DFT results

When a Heusler Rh2CuSn(110) slab [Fm-3m, #225] (thickness t = 6.5 Å) is calculated with r2SCAN+SOC, the computed energy band gap is 0.00 eV.

When a Ba1 C1 F1(010) slab [C2/m, #12] (thickness t = 8.7 Å) is calculated with HSE06, the E_vac − E_CBM is 0.79 eV.

We ran PBEsol on an Al2 Rh2 Sr1(100) slab [P4/nmm, #129] (thickness t = 6.5 Å) and found that its γ_surf is 1.40 J m⁻².

We ran HSE06 on Al_Ag in Ag (silver) (1 out of 27) (remark: doubtful) and found that its density of states within about 0.4 eV of the Fermi energy is 0.292 states/eV per atom.

When Al4 Co2 Ir1 [R-3m, #166] is calculated with v2-sregTM, the density of states within about 0.4 eV of the Fermi energy is 0.588 states/eV per atom.

When neutral Hf_Ir (site 2 of 4) in Hf1 Ir9 Sc2 [P4/mmm, #123] (24-atom simulation cell, with respect to the elemental phases) is calculated with r2SCAN, the energy of formation is -0.77 eV.

We ran rev-vdW-DF2 on a (110) surface slab of As1 N1 Zr2 (approximately 8 Å thick, {100} in cubic notation, with phosphorus replacing the outermost arsenic) (remark: doubtful) and found that its density of states within about 0.2 eV of the Fermi energy is 0.530 states/eV per atom.

When Al2 C4 Ta5 Ti1 [P-3m1, #164] is calculated with PET-MAD-S 1.6 (machine-learned potential), the C44 is 141.6 GPa and the polycrystalline Poisson's ratio ν (Hill average) is 0.215.

When a (001) film of Sc2ZrN3 (about 10 Å thick ({110} on the underlying cubic axes), with Y for the outermost Sc) is calculated with HSE06, the work function φ is 3.00 eV.

When Hf_Sc in Au2 Rh1 Sc1 [P4/mmm, #123] (1 out of 8) is calculated with SevenNet-0 (machine-learned potential), the energy of substitution is 0.13 eV.

When S_Se (site 1 of 4) in K1 Sb2 Se4 [P-1, #2] (1 out of 16) is calculated with HSE06 (remark: doubtful: it includes the strain energy of another functional's geometry), the energy of substitution is 0.06 eV.

When Zr6AlO [R-3] is calculated with r2SCAN, the heat of formation is -0.84 eV per atom.